First-principles data

Task: estimate the r²SCAN result for CaPtSi (Pnma).
Answer: calculated band gap 0.00 eV

Q: What does HSE06 give for La₅V₂O₁₂ (C2, monoclinic)?
A: The calculated band gap is 2.88 eV.

Q: What does HSE06 give for orthorhombic Cr₂Mo₃O₁₂ (Pbcn, orthorhombic)?
A: The calculated band gap is 4.18 eV.

Task: estimate the HSE06 result for Y4NiTe3 (Cmmm).
Answer: calculated band gap 0.00 eV

Q: What does HSE06 give for K2Hf(OH)6 (R-3)?
A: The calculated band gap is 6.92 eV.

Task: estimate the HSE06 result for ordered Hg₀.₂₅Cd₀.₇₅O (Pmn2₁, orthorhombic).
Answer: calculated band gap 0.60 eV

Q: What does HSE06 give for Cu2AlSe2S (Cc)?
A: The calculated band gap is 0.00 eV.

Task: estimate the HSE06 result for H₂Se (Pbcm, orthorhombic).
Answer: calculated band gap 4.69 eV

Task: estimate the HSE06 result for Ni5Pt4 (I4/mmm).
Answer: calculated band gap 0.00 eV

Q: What does HSE06 give for FeP₂O₇ (C2/m, monoclinic)?
A: The calculated band gap is 2.02 eV.

Task: estimate the HSE06 result for KCd₂MnBr₈ (P1̄, triclinic).
Answer: calculated band gap 0.88 eV

Task: estimate the HSE06 result for KEuCu₂Te₄ (P4mm, tetragonal).
Answer: calculated band gap 0.00 eV